Calculated properties

Q: What does the Boltzmann equation for a metal (r²SCAN, scaled by Ziman's formula, with PBEsol's spin-orbit correction) give for half-Heusler ZrNiBi?
A: The phonon-limited resistivity at 77 K from the Ziman formula (r2SCAN, including any spin-orbit correction) is 11.50 micro-ohm cm.

Task: estimate the r²SCAN+rVV10 result for rhombohedral CsDyS2 in R-3m.
Answer: formation energy -2.2 eV per atom

Task: estimate the r²SCAN+rVV10 result for SiTe in Cmc21.
Answer: theoretical density 4.51 g/cc, energy relative to the most stable decomposition products 58 meV per atom and E_coh 3.68 eV per atom

Task: estimate the HSE06 result for trigonal B22P3S4 in P-3m1.
Answer: calculated direct band gap 3.98 eV

Q: What does derived from AMSET without the carriers' screening of phonons (r²SCAN's bands fitted to HSE06's, with spin-orbit coupling), and from the phonons' Boltzmann equation (r²SCAN) give for CuAu-type copper indium sulfide?
A: The figure of merit zT at 600 K and optimal hole doping, with κl scaled from its 300 K value is 0.37.

Q: What does r²SCAN give for orthorhombic ScMoB4 in Pbam?
A: The formation energy is -0.7 eV per atom.

Q: What does LDA give for rhombohedral ZrTiS3 in R-3?
A: The bulk modulus B0 is 90 GPa.

Q: What does r²SCAN+rVV10 give for monoclinic PbSi2O6 in C2/c?
A: The bulk modulus B0 is 88 GPa.

Task: estimate the r²SCAN result for trigonal La7Mg2N8 in P-3m1.
Answer: calculated band gap Eg 0.0 eV

Task: estimate the r²SCAN result for tetragonal Ra4SnBi in I4mm.
Answer: formation energy -0.7 eV per atom

Task: estimate the r²SCAN result for In4Sn2Bi in I4/mmm.
Answer: formation energy 0.1 eV per atom

Task: estimate the r²SCAN+rVV10 result for GaSn2Si2 in I-4.
Answer: plasma energy along the a direction 4.00 eV, b-axis plasma frequency 4.00 eV, ωp,c 4.22 eV and maximum plasma frequency over all directions 4.22 eV

Q: What does r²SCAN+rVV10 give for tetragonal Cd4Ge3SiAs8 in P-4?
A: The magnetic moment is 0.0 μB per atom.

Q: What does HSE06 give for trigonal In2C3Te3 in P3m1?
A: The calculated band gap Eg is 0.1 eV.

Task: estimate the r²SCAN result for hexagonal TlBa3N3 in P63/m.
Answer: formation energy -0.3 eV per atom

Task: estimate the r²SCAN result for the (116) surface plane of tetragonal MgPd4Al3 in I4/mmm.
Answer: surface formation energy 1.5 J/m^2